DFT results

Bi4Sc5Te [I4/mmm] by r2SCAN -> lattice constant a 4.235 angstrom, c 29.95 angstrom, ρ 7.346 g/cm³, mean nearest-neighbor separation 2.986 angstrom, mean Bi–neighbor distance (6 nearest neighbors) 2.995 angstrom